{"compound": "BaSrNi4Ge2 (barium strontium nickel germanide)", "space_group": "No. 187", "method": "DFT (r2SCAN)", "remark": "metallic, and in good metals electrons carry most of the heat", "Pugh's ratio B/G": 2.44, "speed of sound (longitudinal) [km s⁻¹]": 4.36, "transverse acoustic velocity [km s⁻¹]": 2.24, "mean sound velocity vm [km s⁻¹]": 2.51, "Debye temperature θD [K]": 276, "κph,min [W/m-K]": 0.67}
{"compound": "BiSF", "space_group": "P63mc", "method": "DFT (r2SCAN)", "enthalpy of formation [eV atom⁻¹]": -1.34}